Computed values

Within rev-vdW-DF2, CH3C(CH2)CH2 adsorbed on Ru(10-11) (remark: this method missed its lab check) is found to have a formation energy w.r.t. CH₄(g) + H₂(g) of 1.75 eV.
near-interface oxygen vacancy in a-Al₂O₃/a-InGa₃Zn₂O₈ (interface 1, depth 4.9 Å into a-InGa₃Zn₂O₈, CN(Ga) = 1, CN(In) = 1, CN(Zn) = 1) was studied in HISS (remark: one site in one model; a lower structure may be missing; the same calculation in HSE06 missed its lab check), where its defect effective U parameter centered on charge state +1 equals 0.00 eV.
An O atom (bonded to 4 In; 3.55 Å from the defect) at interstitial H (charge -1; as a hydroxyl; nearest metals Zn at 2.3 Å, In at 2.5 Å, In at 2.6 Å, In at 2.8 Å and In at 2.8 Å) in amorphous In-Zn oxide (In:Zn = 1:1) was studied in LAK on r²SCAN geometries (remark: such values missed their lab check; a learned potential made the glass; metals trap two of the electrons, and in HSE06 such forms are almost never as stable as charge +1; includes a lasting rearrangement of the glass), where its ¹⁷O QCC (C_Q) equals -3.62 MHz.
Within ωB97M-V//PBE0-D3(BJ), the gas-phase reaction Ga(OtBu)3 + H2O → Ga(OH)(OtBu)2 + tBuOH (remark: not checked against measurements; the saddle lies below the separated products; the reactants first form a complex; the barrier from the reactants' complex may be much higher) is found to have a ΔH^‡ at 298 K for one step, referenced to isolated reactants of -35.6 kJ/mol, a Δ‡G (one step, 298 K, 1 bar, from separated reactants) of 9 kJ/mol, a Δ‡G (one step, 500 K, 1 bar, from separated reactants) of 40 kJ/mol and a Δ‡G (one step, 700 K, 1 bar, from separated reactants) of 70 kJ/mol.
Within RPBE//rev-vdW-DF2, W(110) with adsorbed WF₅ (remark: the same calculation in rev-vdW-DF2 missed its lab check on binding energies) is found to have a harmonic-oscillator adsorption free energy at 10 Pa, 200 °C of -0.91 eV, a harmonic-oscillator adsorption free energy at 10 Pa, 300 °C of -0.60 eV and a harmonic-oscillator adsorption free energy at 10 Pa, 400 °C of -0.30 eV.
Within LAK on r²SCAN geometries, an In atom (neighbours O at 2.05, 2.06, 2.15, 2.20 and 2.33 Å; nearest metal Ga at 3.17 Å; 5.07 Å from the defect) at an O vacancy (charge +1; the missing O was bonded to 2 Ga and 1 Zn; nearest metals Ga at 1.8 Å, Ga at 1.9 Å, Zn at 2.7 Å, Ga at 3.5 Å and Zn at 3.6 Å) in amorphous oxide with a metal composition of In:Ga:Zn = 1:3:2 (remark: not checked against measurements; a learned potential made the glass; the isotropic part lacks core polarization; this form is never the stable one in HSE06) is found to have an isotropic hyperfine interaction with the indium-115 nucleus of 65.9 MHz, a ¹¹⁵In A-tensor principal value (smallest by absolute value) of 61.5 MHz, a principal hyperfine parameter A_ii of ¹¹⁵In (second largest in magnitude) of 61.9 MHz and a largest-magnitude principal value of the ¹¹⁵In hyperfine tensor of 74.4 MHz.
one zinc atom incorporated on the iridium sublattice of IrAl at 4.4 Å below the Al/Ir-terminated (110) face was studied in BEEF-vdW on rescaled rev-vdW-DF2 geometries (remark: the same calculation in rev-vdW-DF2 missed its lab check on pure metals), where its Zn-for-Ir substitution energy vs. solid zinc and iridium equals 2.06 eV.
Gd-doped tetragonal (P42/nmc) Hf₀.₅Zr₀.₅O₂ with Gd on 6.25% of cation sites and compensating vacancies on 1.56% of O sites (fully relaxed, single Hf₁₅Zr₁₅Gd₂O₆₃ SQS) was studied in DFT-LDA (remark: the same calculation in r2SCAN+rVV10 missed its lab check; the cell is held, and may deform if free), where its direction-averaged clamped-strain static permittivity equals 42.6, its smallest eigenvalue of the static ε_r tensor at zero strain change equals 25.9, its middle principal static relative permittivity at fixed strain equals 45.6 and its largest principal static dielectric constant at fixed strain equals 56.2.
the gas-phase reaction CH3CHCCCH2 → CH2CCCCH2 + H2 was studied in rev-vdW-DF2//PBE0-D3(BJ) (remark: not checked against measurements), where its reaction enthalpy at 298 K equals 133.7 kJ/mol.
Within r²SCAN-D4//ωB97X-D3(BJ), gaseous SiF2 (name: silicon difluoride) is found to have an adiabatic ionization energy of 10.44 eV.
The reaction [C2H5S]* + Mo(CO)6 → [C2H5S]Mo(CO)5* + CO at a full inhibitor layer of ethanethiol (bound by EtSH + OH* → C2H5S* + H2O; 4.5 per nm²), less one molecule per cell, on a-Al₂O₃ with a surface OH coverage of 7.2 per nm² (1.11 nm² periodic slab, gas held at 10 Pa) was studied in transition-state theory on ωB97M-V//r²SCAN+rVV10 (remark: not checked against measurements; one patch of a glass that a learned potential made; the slab has a lower form; with estimated vibrations), where its activation energy for reaction out of the adsorbed state from the Arrhenius equation at 250 °C equals 1.26 eV, its log10 of the rate constant from the adsorbed state in s⁻¹ at 250 °C equals 0.5, its common logarithm of the rate coefficient for the reverse process (per second) at 250 °C equals 5.8 and its base-10 logarithm of the reactive sticking coefficient, 250 °C equals -9.8.
AlH₃(N(CH₃)₃)* on mixed Al/Sc-terminated Al₃Sc(111) was studied in detailed balance with unit sticking on RPBE//rev-vdW-DF2 (remark: the same calculation in rev-vdW-DF2 missed its lab check on binding energies; some starts fell apart, so it may be short-lived), where its log10 of the desorption rate constant in s⁻¹ at 200 °C equals 10.4, its log10 of the desorption rate constant in s⁻¹ at 300 °C equals 11.5 and its log10 of the desorption rate constant in s⁻¹ at 400 °C equals 12.2.
An H atom (neighbours Ga at 1.53 Å (which has 3 O); nearest O at 2.55 and 2.60 Å) at an O vacancy holding one H (charge -1; as H on metal; the missing O was bonded to 1 In, 2 Ga and 1 Zn; nearest metals Ga at 1.6 Å, In at 1.8 Å, Ga at 2.1 Å, Zn at 2.6 Å and Zn at 3.6 Å) in amorphous oxide with a metal composition of In:Ga:Zn = 1:2:1 was studied in r²SCAN (remark: such values missed their lab check, which had only other elements; a learned potential made the glass; metals trap two of the electrons, and in HSE06 such forms are almost never as stable as charge +1), where its ²H quadrupole coupling C_Q (eQV_zz/h) equals 0.082 MHz and its asymmetry parameter η of the electric field gradient tensor equals 0.02.
Dimethylbis(methylcyclopentadienyl)hafnium adsorbed on AlN(0001), with NH2 on three in four of the top Al atoms and NH3 on the rest (1.00 nm² cell, gas at 10 Pa) was studied in transition-state theory on optB88-vdW//r²SCAN+rVV10 (remark: not checked against measurements; the polar slab has an unscreened field), where its log10 of the fractional coverage of physisorbed or chemisorbed intact molecules in equilibrium with the gas at 250 °C, not counting reactions equals -5.3.
Within ωB97M-V//ωB97X-D3(BJ), the gas-phase oxidative-addition pathway from IrCl(CO)₃ + HCl to IrHCl₂(CO)₃ is found to have a ratio of the Eckart tunneling-corrected to the uncorrected rate constant for the highest TS at 100 °C of 1.4, a ratio of the Eckart tunneling-corrected to the uncorrected rate constant for the highest TS at 200 °C of 1.2, a ratio of the Eckart tunneling-corrected to the uncorrected rate constant for the highest TS at 300 °C of 1.1 and a ratio of the Eckart tunneling-corrected to the uncorrected rate constant for the highest TS at 400 °C of 1.1.
the gas-phase reaction [Mg(NEt2)2]2 → 2 Mg(NEt2)2 was studied in PBE0-D3(BJ) (remark: not checked against measurements), where its enthalpy of dissociation at 298 K equals 232.0 kJ/mol and its reaction entropy ΔS_r (298 K, 1 bar) equals 234 J/(mol K).
gaseous Fe(CO)5⁻ (doublet, anion of: pentacarbonyliron) was studied in ωB97X-D3(BJ), where its Hirshfeld atomic charge of Fe equals -0.15 e, its minimum Hirshfeld charge on a single CO ligand equals -0.21 e, its maximum Hirshfeld partial charge among the CO ligands equals -0.13 e, its Hirshfeld spin on Fe equals 0.53, its min. Hirshfeld spin on one CO ligand equals 0.00 and its max Hirshfeld ρ_spin on one CO ligand equals 0.45.
Within rev-vdW-DF2, dissociation of adsorbed Al(CH₃)ClI into Al(CH₃)Cl* and I* on Al-terminated Al₃Ta(110) is found to have a stretched Al-I bond length in the TS geometry (bond breaking) of 4.71 Å, an abs(ν_imag) at the TS, rigid slab of 14 cm-1, a net Bader charge of the adsorbate at the transition state of -0.98 e and a change in forward activation energy on including zero-point energy of -0.01 eV.
N-doped amorphous In-Zn-O (one N_O, In:Zn = 5:1) (site: O, original bonds: O–Zn 1.87 Å, O–Zn 1.91 Å, O–In 2.03 Å) was studied in r²SCAN (remark: a learned potential made the glass; not checked against measurements, and a related check on crystals missed; one site in one model; in a larger cell the conduction band may take its electrons), where its (-/+) transition level above the valence band equals 1.10 eV.
A Ga atom (bonded to 4 O and 1 H; to 4 O without the defect; 1.97 Å from the defect) at interstitial H (charge -1; as H on metal; nearest metals Ga at 1.7 Å, Ga at 2.0 Å, Zn at 2.9 Å, Ga at 2.9 Å and Ga at 3.4 Å) in amorphous InGaZnO4 of low density (5.53 g/cm³) was studied in r²SCAN (remark: such values missed their lab check; a learned potential made the glass; usually not the lowest form at this charge; includes a lasting rearrangement of the glass; the sign means little, as η is near 1), where its ⁷¹Ga quadrupolar coupling constant C_Q equals -16.9 MHz and its asymmetry parameter η of the electric field gradient tensor equals 0.93.
one In atom on free-standing monolayer 1H-MoS2 with three empty S columns about one ring was studied in r²SCAN+rVV10 (remark: this method missed its lab check), where its binding energy at the global-minimum site with respect to the free atom, positive if bound equals 3.44 eV, its transition-state energy for penetration relative to the free atom equals -1.18 eV, its most favorable site energy measured from bulk indium equals -0.80 eV, its transition-state energy for passing through the sheet, relative to bulk In equals 1.47 eV, its energy of the lowest-energy site referenced to the adatom on the pristine sheet equals -2.04 eV and its energy relative to an adatom on the pristine sheet at the transition state for passing through equals 0.22 eV.
The Fᵢ defect in TaC (tantalum monocarbide) (#225) (kick-out configuration with F on the C site, in equilibrium with 1 bar F₂, provided no compound precipitates) was studied in RPBE on rescaled r²SCAN geometries (remark: not checked against measurements), where its log10 of the fluorine solubility (atoms per host atom) at 100 °C equals -44.9, its log10 of the fluorine solubility (atoms per host atom) at 400 °C equals -26.3 and its log10 of the fluorine solubility (atoms per host atom) at 800 °C equals -17.6.
A B_{Si}-Al_{Si} pair in diamond cubic silicon (#227) (lowest formation energy configuration for each q) was studied in HSE (remark: the pair may not be bound), where its V_rel (q = -2, E_F = VBM) equals -12.9 Å^3, its relaxation volume in charge state -2 with the Fermi level at the conduction band minimum equals -7.2 Å^3, its rate of change of the formation energy with equibiaxial tensile strain in (001), charge -2, Fermi level at the top of the valence band equals 100 meV/%, its strain derivative of the defect formation energy for uniaxial stress along [110] (tensile strain positive), charge state -2, E_F at the VBM, minimum over defect orientations equals 44 meV/% and its strain coefficient of the formation energy (tension positive) for uniaxial loading along [110] with free lateral relaxation, most positive over orientations, charge -2, Fermi level at E_V equals 50 meV/%.
gaseous InH(NH2)2⁻ (doublet, anion of: diamidohydridoindium) was studied in ωB97X-D3(BJ), where its center–ligand internuclear distance R(In–H) equals 1.794 Å, its center–ligand internuclear distance R(In–N) equals 2.143 Å, its smallest angle subtended at indium by its hydrogen and nitrogen neighbours equals 108 deg, its largest ∠H–In–N equals 113 deg and its nitrogen–indium–nitrogen angle equals 103 deg.
Within transition-state theory on optB88-vdW//r²SCAN+rVV10, the reaction Mo(C6H6)2 → C12H11Mo* + H* (by C-H scission, on the surface's metal atoms) at a full inhibitor layer of aniline (bound by aniline → C6H6N* + ½ H2; 4.5 per nm²), less one molecule per cell, on clean TiN(100) (1.78 nm² periodic slab, gas held at 10 Pa) (remark: not checked against measurements; a structure isn't fully relaxed; other bonds change too; with estimated vibrations) is found to have a base-10 logarithm of the reactive sticking coefficient, 250 °C of -5.2.
The Hᵢ defect in 2H-molybdenum disulphide (2H polytype, at the measured lattice, charge +1, C3v symmetry, local vibrational mode: the highest of 2, mainly a stretch of S-H) was studied in r²SCAN, where its harm. freq. equals 2457 cm-1, its ω_harm (defect H → D) equals 1765 cm-1 and its harmonic wavenumber ω for ³⁴S labelling of a single ³²S site at a distance of 1.36 Å from the defect H atom equals 2455 cm-1.
InP (F-43m) with C on 3.12% of the P sites (6.1×10²⁰ cm⁻³) (periodic array of neutral dopants, at the undoped r2SCAN+rVV10 lattice, no spin-orbit coupling) was studied in HSE06 on r²SCAN geometries (remark: not checked against measurements), where its v_doped/v_undoped (band velocity at the Fermi surface, supercell folding corrected) equals 0.98, its band-unfolding weight on the Fermi surface equals 99 %, its contribution of carbon orbitals to the band on the Fermi surface (FS) equals 2.6 % and its pre-doping band weight on the replaced atom at E_F equals 2.3 %.
Within r²SCAN+SOC, MgAlSi (#62) (remark: not checked against measurements) is found to have a ρλ along the a axis at constant λ of 38.5 ×10⁻¹⁶ Ω m², a ρ₀λ product along b (constant mean free path approximation) of 10.1 ×10⁻¹⁶ Ω m², a ρλ along the c axis at constant λ of 13.0 ×10⁻¹⁶ Ω m² and a ρλ averaged over directions at constant λ of 14.8 ×10⁻¹⁶ Ω m².
Within HSE06 on r²SCAN+rVV10 geometries, Mg-doped wurtzite ZnO with Mg on 33.3% of cation sites (ε = 0% (biaxial), (0001) film, Zn₃₂Mg₁₆O₄₈ SQS supercell, collective wurtzite-to-wurtzite inversion via the layered-hexagonal geometry) is found to have a computed energy band gap (at the transition state) of 3.76 eV.
Within ωB97M-V/SMD//B3LYP-D4, the aqueous cleavage of the Si-O bond of Si(CH3)3-OSi(OH)3 (a cluster model of a silylated oxide or low-k film) by water (helped by NH4⁺) (3 further explicit waters, etchant at 1 mol/L, direct path with no adduct) (remark: this method missed its lab check) is found to have a gas-phase electronic term ΔE‡_gas of the Gibbs energy of activation at 25 °C of 29.5 kJ/mol, an implicit solvation contribution to the free energy barrier at 25 °C of 43.3 kJ/mol, a zero-point energy contribution to the Gibbs free energy of activation at 25 °C of 0.4 kJ/mol, a thermal enthalpy correction to ΔG‡ (excluding ZPE) at 25 °C of -0.2 kJ/mol and a −TΔS contribution to ΔG‡ at 25 °C of 54.8 kJ/mol.
GaN (wurtzite), Be content 8.33% and Ti content 8.33% of cation sites (fully relaxed, single Ga₄₀Be₄Ti₄N₄₈ SQS) was studied in r²SCAN (remark: not checked against measurements), where its low-frequency dielectric constant for E ⊥ c, clamped cell equals 10.50 and its ε_zz (static, z ∥ c) at constant strain equals 12.33.
Within r²SCAN ΔSCF on r²SCAN+rVV10 geometries, a surface Ni atom (bonded to 4 Si, and to Ga of the adsorbate; 0.1 Å below the adsorbate-free surface's top heavy atom) beside reacted GaMe3 (split into CH3Ga (on Ni and Si) and 2 × CH3 (on Si)) on pristine (010) facet of Pnma NiSi (smallest lattice constant b) (surface concentration Γ = 0.89 nm⁻²) (remark: its lab check passed, but had no case like this; the thin slab distorts; the surface is metastable, as it has a lower form; its calibration, in a metal, may not carry over; other products may be lower) is found to have a Ni 2p3/2 core-electron binding energy (CEBE) from E_F on a scale anchored to one measured line of 853.17 eV.